clean TiN(100) slab, C atom (bonded to 2 H, O and C) of intact adsorbed SiMe3(OEt), coverage 0.86 per nm²
functional: r²SCAN ΔSCF on r²SCAN+rVV10 geometries
remark: not checked against measurements
initial-state part of the C 1s shift (relative to C bonded to 2 H, O and C in gaseous SiMe3(OEt), after adding the adsorbate-free surface's work function): 0.89 eV

polar-face SiO2/4H-SiC interface model 4, C atom (bonded to 1 H at 1.11 Å and 3 Si at 1.82 to 1.86 Å; bonded to the added H; 1.4 Å into the 4H-SiC from the interface at the Si face (0001) of 4H-SiC) at a regular C-C bond with added H (charge 0; spin moment 1 μB; 1.0 Å into the 4H-SiC from the interface at the Si face (0001) of 4H-SiC) in a stack
functional: PBEsol ΔSCF on HSE06 geometries
remark: atoms' shifts narrowly missed their lab check; one small model of the interface; the passivant doesn't stay bonded at the defect; the named bond stays whole, and another breaks
initial-state contribution to the C 1s core-level shift relative to the mean line position inside defect-free 4H-SiC: -0.71 eV
C 1s CLS, final-state part (ref. mean line inside defect-free 4H-SiC): 0.32 eV

OH/H-terminated Si(100)-(2×1) (one of each per dimer, all OH on the same side of the dimer row), C atom (in C2HF3O2; bonded to 3 F and C) of reacted CF3COOH (inserted into a surface Si-Si bond), coverage 0.85 per nm²
functional: r²SCAN ΔSCF on r²SCAN+rVV10 geometries
remark: not checked against measurements; other products may be lower
initial-state C 1s CLS vs. C with 3 F and one C as nearest neighbors in CF3COOH vapor: -0.68 eV

α-Al2O3 (R-3c), C on Al's site next to N on O's site, charge -2, atom: C with 1 N at 1.22 Å, part of the defect
functional: r²SCAN ΔSCF
remark: such values missed their lab check
initial-state contribution to the C 1s core-level shift relative to substitutional C on the Al site in charge state +1: -7.30 eV

0.25 ML O(hcp)/Ru(0001)-(2×2), C atom (in C6H6, which has no bond to the surface; bonded to H and 2 C; one of 6 alike) of reacted Mo(C6H6)2 (split into C6H6Mo (on O and Ru) and C6H6 (with no bond to the surface)), coverage 0.99 per nm²
functional: r²SCAN ΔSCF on r²SCAN+rVV10 geometries
remark: not checked against measurements; other products may be lower
initial-state part of the C 1s shift (relative to C bonded to H, 2 C and Mo in gaseous Mo(C6H6)2, after adding the adsorbate-free surface's work function): 1.02 eV